Computed values

[DFT-PBEsol] wurtzite-structure GaN containing 4.17 at.% calcium and 2.08 at.% tantalum relative to total cations, stress-free, one quasi-random Ga45Ca2TaN48 cell, uniform polarization reversal through the layered hexagonal structure (remark: not checked against measurements): energy barrier for polarization reversal = 402.6 meV per formula unit, end-point energy difference of the switching path (final minus initial) at fixed dopant arrangement = 0.7 meV per formula unit, ferroelectric polarization P_s along c, half of the total reversal 2P_s = 130.6 μC/cm²
[r2SCAN+rVV10//rev-vdW-DF2] the reaction SiH2OCH(CH2N(CH3)2)(CH3)* → SiHOCH(CH2N(CH3)2)(CH3)* + H* on Ni/Si-terminated NiSi(010) (axes b < a < c) (remark: not checked against measurements): ΔE of reaction with adsorbates at infinite separation = -0.48 eV
[DFT (r2SCAN)] N(Si)2 dangling-bond defect near the interfaces of Si3N4 with the polar faces of GaN, 2.4 Å into the amorphous Si3N4 from interface 2, the N face, (000-1), of GaN against Si3N4, total charge 0, reaction: N-H + H′2 → N-H′ + HH′ (remark: one path at one site in one model; an end point may not be fully relaxed; more than one step, with one saddle converged; the path dips below its start; only H's modes are counted; not checked against measurements): ΔE_ZPE‡ (forward, H) = -0.027 eV, zero-point energy contribution to the forward reaction barrier for deuterium = -0.019 eV, ZPE(transition state) − ZPE(final state) for hydrogen = -0.027 eV, zero-point contribution to the barrier of the back reaction with deuterium = -0.019 eV, zero-point vibrational energy (ZPVE) correction to the energy of reaction, with H = 0.000 eV, reaction-energy shift from zero-point motion for ²H = 0.000 eV
[LC-ωPBE-D3(BJ)/SMD//B3LYP-D4 with no outer waters] reaction [Ga(H2O)6]³⁺ + NH3 ⇌ [Ga(NH3)(H2O)5]³⁺ + H2O in aqueous solution (remark: the same calculation in ωB97M-V/SMD missed its lab check; the method's mean absolute error on like measurements is 8.8 log units): decadic logarithm of the complexation constant at 25 °C = 8.6
[DFT (r2SCAN)] zincblende Ge0.5Si0.5 (space group F-43m, cubic), Fe_Ge, ordered model, neutral: onsite force constant Φ_ii of the iron atom along any direction = 15.6 eV/Å²
[PBE0-D3(BJ)//ωB97X-D3(BJ)] vapor-phase oxidative addition (OA) step NiCl2 + H2O → NiH(OH)Cl2 (remark: the same calculation in ωB97M-V missed its lab check on activation energies): H(TS) − H(separated reactants) at 298 K on the triplet (S = 1) surface = 295.4 kJ/mol
[hybrid DFT (HSE06)] beta-silicon nitride, Er_Si, charge -1 (remark: its small supercell probably lowers the symmetry): Er–N distance to the 2 nearest N neighbors = 2.08 Å, Er–N stretching force constant for the 2 nearest N neighbors = 16.5 eV/Å², Er–N distance (3rd nearest N atom) = 2.08 Å, k_stretch(Er–N) for the 3rd nearest N = 15.7 eV/Å², Er–N distance (4th nearest N atom) = 2.10 Å, Er–N stretching force constant for the 4th nearest N atom = 14.6 eV/Å²
[ωB97M-V/C-PCM//B3LYP-D4] the aqueous cleavage of the Si-N bond of Si(NHSiH3)(OSiH3)(OH)-NHSiH3 (a cluster model of silicon oxynitride) by HF, 3 further explicit waters, etchant at 1 mol/L, associative path (remark: this method missed its lab check): complexation free energy at 25 °C (reactant complex minus separated reactants) = 42.7 kJ/mol, relative Gibbs energy of TS1 (Si-F formation, 25 °C, separated reactants taken as zero) = 56.3 kJ/mol, relative Gibbs energy of intermediate 1 (adduct, 25 °C, separated reactants = 0) = -3.6 kJ/mol, ΔG(separated reactants → adduct Int2) at 25 °C = -5.7 kJ/mol, ΔG‡(TS2) with respect to the separated reactants for Si–N bond scission at 25 °C = 5.7 kJ/mol, Gibbs free energy change from the separated reactants to the product complex at 25 °C = -10.5 kJ/mol
[DFT (r2SCAN)] zinc-blende InP (space group F-43m), Al migration by the interstitial mechanism, path: the lowest for long-range travel, charge +3 (remark: it may have changed its form; this method missed its lab check): migration energy at -2% biaxial strain in the (001) plane for the most favorable orientation = 1.509 eV
[LAK on r2SCAN geometries] amorphous InGaZnO_x (In/Ga/Zn molar ratio 1/1/4), O atom (of a hydroxyl; neighbours Zn at 1.99 Å (which has 4 O), Zn at 2.03 Å (5 O); H at 0.969 Å; 0.97 Å from the defect) at interstitial H (charge -1; as a hydroxyl; nearest metals Zn at 2.4 Å, Zn at 2.4 Å, Ga at 3.1 Å, In at 3.4 Å and Ga at 3.4 Å) (remark: such values missed their lab check; a learned potential made the glass; metals trap two of the electrons, and in HSE06 such forms are almost never as stable as charge +1; the sign means little, as η is near 1): ¹⁷O quadrupolar coupling constant C_Q = -6.74 MHz, EFG asymmetry parameter η = 0.98
[LAK on r2SCAN geometries] amorphous InGaZnO4 quenched at 270 K/ps, Ga atom (bonded to 4 O at 1.82 to 1.88 Å), defect-free, quenched sample 3 (remark: such values missed their lab check; a learned potential made the glass): C_Q(⁷¹Ga) = -16.2 MHz
[ωB97X-D3(BJ)] gaseous RhCp(C2Me2)(CO), name: (2-butyne)(carbonyl)(cyclopentadienyl)rhodium: zero-point energy = 4.905 eV
[r2SCAN+rVV10] W_6 on ML 1T-PtSe2, unreacted with the surface (remark: this method missed its lab check; a larger cell may hold a lower, longer shape; rests on an intact structure that is metastable against reacting with the surface; the flat form isn't level): energy of the heaped or upright form less the flat-lying form = -3.25 eV
[transition-state theory on r2SCAN+rVV10] bare TiN(100) slab, tricarbonyl(cycloheptatriene)molybdenum adsorbed on a full inhibitor layer of butanethiol (bound by BuSH → C4H9S* + ½ H2; 5.6 per nm²), less one molecule per cell,, 1.78 nm² cell (remark: not checked against measurements; the reference layer relaxed to a lower form; with estimated vibrations): log10[k_des,mol (s⁻¹)] at 150 °C = 12.4
[HSE06 on r2SCAN geometries] amorphous InGaZnO_x (In/Ga/Zn molar ratio 2/1/1), O atom (bonded to 3 In and 1 Zn at 2.08 to 2.25 Å), defect-free, quenched sample 4 (remark: such values missed their lab check; a learned potential made the glass): ¹⁷O quadrupolar coupling constant C_Q = -2.82 MHz
[RPBE//r2SCAN+rVV10] surface-fluorinated wurtzite ZnO(10-10), θ(F) = 11.9 nm⁻², reaction Zn(CH3)2* → Zn vacancy + Zn(CH3)2(g) at a top Zn atom (originally bonded to 4 F and 1 O), 1.34 nm² cell (remark: not checked against measurements; a state may be metastable; the surface is metastable, as it has a lower form): etch product desorption energy = -0.04 eV